Formula	Case	Functional	Remark	Result
polar orthorhombic (space group No. 29) ZrO2 co-substituted with Gd (12.5% of cation sites) and Ge (6.25% of cation sites) plus compensating O-site vacancies (3.12% of O sites)	cell and ions relaxed to zero stress, single Zr26Gd4Ge2O62 SQS cell	PBEsol	the polar phase is strongly distorted	mean strain-clamped static permittivity, electronic plus ionic 34.2; static dielectric tensor component ε_11 at fixed strain, with 1 along the long axis a 23.1; κ along b (static, fixed strain) 30.4; ε_33^S (static, polar axis c) 49.1
polar orthorhombic (Pca21) ZrO2 with Ni on 9.38% of the cation sites and compensating vacancies on 4.69% of the O sites	stress-free, one quasi-random Zr29Ni3O61 cell	HSE06	-	mean strain-clamped static permittivity, electronic plus ionic 27.2; static dielectric tensor component ε_11 at fixed strain, with 1 along the long axis a 20.9; κ along b (static, fixed strain) 25.2; ε_33^S (static, polar axis c) 35.5
(001)-oriented TiO2/SnO2 superlattice in the rutile structure	3 and 1 cation planes in turn, stress-free, space group Imma, the ideal rutile cell's axes a ≤ b, single domain at 0 K and fixed strain	r2SCAN+rVV10 with PBEsol's Born charges and ε∞	this method missed its lab check; undoped rutile TiO2 comes out much too soft	mean static relative permittivity 136; static k value (out of plane) 167; static κ along the a axis 120; static dielectric constant along b 120; static ε_r along c 167
rutile TiO2 with 2 Sc for Ti and 2 interstitial H in 8 formula units	lowest arrangement found, stress-free, space group P1, the ideal rutile cell's axes a ≤ b, single domain at 0 K and fixed strain	r2SCAN+rVV10 with PBEsol's Born charges and ε∞	this method missed its lab check; undoped rutile TiO2 comes out much too soft	mean static relative permittivity 42.0; static κ along the a axis 41.5; static dielectric constant along b 41.5; static ε_r along c 42.9
rutile-phase TiO2 with 1 substitutional Zr on the Ti sublattice per 8-formula-unit supercell	P1 structure, (101) film constrained to the SnO2 lattice, directions refer to the ideal rutile cell, single-domain response at fixed strain and 0 K	r2SCAN+rVV10 with PBEsol's Born charges and ε∞	this method missed its lab check; for one orientation of the dopants; the cell is polar, so this may be a frozen ferroelectric's response; undoped rutile TiO2 comes out much too soft	mean static relative permittivity 148; static dielectric constant ε_s normal to the film plane 147; static κ along the a axis 106; static dielectric constant along b 152; static ε_r along c 187
La/Nb co-substituted Pca2₁ HfO2 (La on 6.25% of cation sites, Nb on 6.25% of cation sites)	(001) film, in-plane biaxial strain -2%, a single quasi-random Hf28La2Nb2O64 configuration	r2SCAN+rVV10	not checked against measurements	mean strain-clamped static permittivity, electronic plus ionic 21.9; out-of-plane static dielectric constant at fixed strain 23.3; average high-frequency dielectric constant ε_∞ 4.86; static dielectric tensor component ε_11 at fixed strain, with 1 along the long axis a 19.3; κ along b (static, fixed strain) 23.2; ε_33^S (static, polar axis c) 23.3
Er-doped monoclinic ZrO2 (P21/c) with Er on 12.5% of cation sites and charge-compensating vacancies on 3.12% of O sites	cell and ions relaxed to zero stress, single Zr28Er4O62 SQS cell	PBEsol	-	mean strain-clamped static permittivity, electronic plus ionic 20.1; minimum principal value of the static relative permittivity tensor at fixed strain 17.3; second-largest principal static permittivity at constant strain 20.6; highest principal static k value at fixed strain 22.4
neodymium-doped tetragonal ZrO2 (space group P42/nmc) with Nd on 18.8% of its cation sites and compensating vacancies on 4.69% of its O sites	cell and ions relaxed to zero stress, single Zr26Nd6O61 SQS cell	LDA	the same calculation in r2SCAN+rVV10 missed its lab check; the tetragonal cell is distorted, and is tetragonal only on average; nearer to cubic than to tetragonal	mean strain-clamped static permittivity, electronic plus ionic 38.9; minimum principal value of the static relative permittivity tensor at fixed strain 27.9; second-largest principal static permittivity at constant strain 31.4; highest principal static k value at fixed strain 57.4
HfO2, tetragonal, S.G. P42/nmc	in-plane cell vectors of the polar phase's (101) plane scaled by +2% biaxial strain, own orientation of lowest energy	r²SCAN	the same calculation in r2SCAN+rVV10 missed its lab check; the tetragonal cell is distorted, and is tetragonal only on average	mean strain-clamped static permittivity, electronic plus ionic 33.2; clamped out-of-plane static dielectric constant, with the fourfold axis tilted about 45° from the normal 29.9; minimum principal value of the static relative permittivity tensor at fixed strain 18.0; second-largest principal static permittivity at constant strain 37.2; highest principal static k value at fixed strain 44.5
monoclinic (P21/c) Hf0.5Zr0.5O2	clamped to the polar phase's (101) plane at -1% biaxial strain, in its own lowest orientation, one quasi-random Hf16Zr16O64 cell	LDA	not checked against measurements; the monoclinic phase is strongly distorted	mean strain-clamped static permittivity, electronic plus ionic 30.2; static permittivity normal to the film (at fixed strain, with its long axis at about 45° to the film's normal, its twofold axis in the film's plane and the normal within its acute angle) 25.8; average high-frequency dielectric constant ε_∞ 5.13; minimum principal value of the static relative permittivity tensor at fixed strain 16.7; second-largest principal static permittivity at constant strain 25.0; highest principal static k value at fixed strain 48.9
tetragonal (P42/nmc) ZrO2 with Ti on 6.25% of the cation sites	clamped to the polar phase's (111) plane at 0% biaxial strain, in its own lowest orientation, one quasi-random Zr30Ti2O64 cell	r²SCAN	the same calculation in r2SCAN+rVV10 missed its lab check; the tetragonal cell is distorted, and is tetragonal only on average	mean strain-clamped static permittivity, electronic plus ionic 60.0; clamped out-of-plane static dielectric constant, with the fourfold axis tilted about 55° from the normal 40.7; minimum principal value of the static relative permittivity tensor at fixed strain 18.6; second-largest principal static permittivity at constant strain 48.9; highest principal static k value at fixed strain 112.6
Al/Ta co-substituted Pca2₁ HfO2 (Al on 6.25% of cation sites, Ta on 6.25% of cation sites)	cell and ions relaxed to zero stress, single Hf28Al2Ta2O64 SQS cell	PBEsol	-	mean strain-clamped static permittivity, electronic plus ionic 23.1; static dielectric tensor component ε_11 at fixed strain, with 1 along the long axis a 19.8; κ along b (static, fixed strain) 25.5; ε_33^S (static, polar axis c) 24.0